Simulation summary

When the B primary knock-on atom (PKA) in BN (hexagonal BN structure, bonded to 3 N, 192-atom cell at 0 K, at r2SCAN+rVV10's lattice, kicked about 3° off [0001], 88° from pointing at a bonded neighbour, on a line that passes 0.2 Å from the N atom 3.2 Å ahead, one trajectory after a recoil of 39.1 eV) is calculated with r2SCAN molecular dynamics, the PKA kinetic energy at t = 2.13 fs is 36.81 eV, the PKA kinetic energy at t = 2.99 fs is 34.81 eV, the PKA kinetic energy at t = 4.76 fs is 30.21 eV, the PKA kinetic energy at t = 7.14 fs is 25.04 eV, the PKA kinetic energy at t = 10.31 fs is 8.84 eV and the PKA kinetic energy at t = 15.24 fs is 1.37 eV.
We ran r2SCAN molecular dynamics on the Se primary knock-on atom (PKA) in WSe$_2$ (2H phase, one run with a 51.4 eV PKA bonded to 3 W atoms, 150-atom cell at 0 K, r2SCAN+rVV10 lattice constants, PKA launched ~3° off [10-10] and 65° from the vector to a bonded neighbour, aimed 1.5 Å wide of the W atom 3.9 Å in front) and found that its PKA kinetic energy at t = 695.35 fs is 0.20 eV and its PKA kinetic energy at t = 1040.34 fs is 0.08 eV.